Computed values

Calculations on Bi3PdZr2 (#115) with PBEsol+DMFT yield a largest persistent d-electron local moment in the paramagnet of 0.019 μB, a maximum equal-time d-shell moment of 0.731 μB and a mass enhancement m*/m of 1.006.
With r²SCAN+D3(BJ), we obtain for a neutral Nb vacancy (5-fold site) in ScAlNb2O8 (Cm) (36-atom cell, from the pure elements) (remark: doubtful: it includes the strain energy of another functional's geometry) a defect formation enthalpy ΔHf of 17.8 eV.
With PBEsol+DMFT, we obtain for Rh replacing Cu in L12 Cu3Au (#221) (doped with 4.17% rhodium) a largest persistent d-electron local moment in the paramagnet of 0.090 μB and a maximum equal-time d-shell moment of 1.110 μB.
Calculations on a neutral V vacancy (site 2 of 2) in V2CrGaO6 (R3) (40-atom cell) with HISS yield a calculated max. energy gap near EF of 3.360 eV, a calculated E_gap (HOMO-LUMO) of 3.360 eV, a net magnetic moment of the simulation cell (spin only) of 1 μB and a highest spin magnetic moment among all atomic sites of 2.587 μB.
With mBEEF, we obtain for Cd16Al2Mg3Te21 (#8) (dopants far apart) (remark: doubtful: it includes the strain energy of another functional's geometry) an energy change ΔE on forming the pair from isolated defects of 0.200 eV.
Calculations on CoRu2Mn3As3 (#38) with MACE-MPA-0 (machine-learned potential) yield a compression modulus of 145 GPa.
Calculations on Co2CuSrF8 (#65) with LDA (VWN) yield a highest spin magnetic moment among all atomic sites of 2.657 μB.
With HISS+SOC, we obtain for AgLaSrSe3 (#11) a calculated direct band gap of 2.242 eV.
With DFT (PBEsol), we obtain for Ni2Ru4Sc3Hf3 (#139) a DOS near EF (about ±0.4 eV) of 0.471 states/eV per atom, a VRH shear modulus G of 79.22 GPa, an aggregate Young's modulus Y (VRH) of 205.6 GPa, a maximum zone-centre vibrational frequency of the computational cell of 291.0 cm⁻¹, an E_mix (ref. Sc3Ru2Ni and Hf3Ru2Ni, both P4/mmm) of -43.35 meV atom⁻¹ and a Poisson's ratio (Hill) of 0.297.
With r²SCAN+SOC, we obtain for gamma′-Co3Ta a DOS near EF (about ±0.4 eV) of 0.811 states/eV per atom.
Calculations on AgAu4La2Ge3 (#115) with HSE06 hybrid DFT yield a DOS near EF (about ±0.4 eV) of 0.346 states/eV per atom.
Calculations on Hg4CdSSe4 (#119) with Stillinger-Weber (force field) yield a lowest q = 0 optical phonon frequency ν_opt (minus sign if imaginary) of 39.01 cm⁻¹.
With rev-vdW-DF2, we obtain for a neutral Ta-on-W antisite (site 1 of 2) in a sheet of Ta2W2MoS10 (30-atom cell, from the pure elements) (remark: doubtful: it includes the strain energy of another functional's geometry) a defect formation enthalpy ΔHf of -0.7 eV.
Calculations on the (110) surface plane of CoRuMnV (#216) (thickness t = 8.2 Å) with r2SCAN meta-GGA (remark: doubtful) yield a DOS near EF (about ±0.2 eV) of 0.670 states/eV per atom, a spin polarization P close to the Fermi level of -22.41 % and a highest spin magnetic moment among all atomic sites of 3.988 μB.
With r2SCAN meta-GGA, we obtain for the (11-20) surface plane of ZnAgPdCa (#160) (thickness t = 4.4 Å) a DOS near EF (about ±0.2 eV) of 0.363 states/eV per atom.
Calculations on CdK2Rb2P2 (#166) with HSE06 hybrid DFT yield a V/N of 39 Å³ per atom.
Calculations on the (110) surface of TiCoNiGa (F-43m) (8.2 Å film) with r2SCAN meta-GGA yield a net magnetic moment μ of 0.3 μ_B/atom.
With DFT (PBEsol), we obtain for a film with its surfaces parallel to the (010) planes of In6Mg5Sr (film thickness ca. 7 Å, Miller indices {110} in the underlying tetragonal lattice, Sn substitution at the outermost In positions) (remark: doubtful) a DOS near EF (about ±0.2 eV) of 0.548 states/eV per atom.
With r2SCAN meta-GGA, we obtain for the (100) surface plane of BiMgBaF (#129) (thickness t = 13.9 Å) an E_vac − E_CBM of 2.1 eV.
Calculations on PtFeHf2Sb2 (#122) with DFT (PBEsol) yield a ΔHf of -0.8 eV per atom.
Calculations on GaIn2Sb3 (#12) with DFT (PBEsol) yield a θD from elastic constants of 186.3 K.
Calculations on LaYAgAl (F-43m) with PET-OMAD-S (machine-learned potential) yield a lowest q = 0 optical phonon frequency ν_opt (minus sign if imaginary) of 73.61 cm⁻¹.
Calculations on the (100) surface of Cs5AuBr4 (I4/mmm) (10.2 Å film) with r²SCAN+SOC (remark: doubtful: it includes the strain energy of another functional's geometry) yield a surface energy of 0.2 J m-2.
Calculations on Al2MgBaSi (#44) with r²SCAN+D3(BJ) yield a calculated energy band gap of 0.0 eV.